DFT results

compound & symmetry & case & functional & result \\
\hline
NbCu & Pm-3m, No. 221 & - & DFT (LDA) & DOS within ~0.2 eV of E_F 0.656 states/eV per atom; Fermi-surface average of v_F 4.313 10⁵ m/s \\
BaEr2PdO5 & Immm & - & hybrid DFT (HSE06) & DOS within ~0.2 eV of E_F 0.062 states/eV per atom; spin polarisation near the Fermi level 21.10 %; maximum local spin moment 2.974 μ_B \\
Al5Cu3NiRh & P4mm, No. 99 & ε_biax = +2% in the (100) plane, all other strains zero & WC & DOS within ~0.2 eV of E_F 0.321 states/eV per atom \\
SnPtU & P-62m, No. 189 & +1% [1-100] uniaxial strain & DFT (r2SCAN) & DOS within ~0.2 eV of E_F 0.740 states/eV per atom; spin polarisation near the Fermi level 68.88 %; maximum local spin moment 2.589 μ_B; uniaxial normal stress (compression negative) 1.159 GPa \\
Cu3IrTa4 & Pmmm, No. 47 & +1.5% [010] uniaxial strain & DFT (r2SCAN) & DOS within ~0.2 eV of E_F 0.725 states/eV per atom; energy difference ΔE with respect to the unstrained lattice 0.814 meV/atom; uniaxial normal stress (compression negative) 1.414 GPa \\
Zn2Pd3AgCa4 & C2, No. 5 & - & r2SCAN+rVV10 & DOS within ~0.2 eV of E_F 0.426 states/eV per atom \\
La2SiO2 & I4/mmm & - & HISS+SOC & DOS within ~0.2 eV of E_F 0.240 states/eV per atom \\
Pt3Pd3Zn2 & Pmmm, No. 47 & - & DFT (PBEsol) & DOS within ~0.2 eV of E_F 1.038 states/eV per atom \\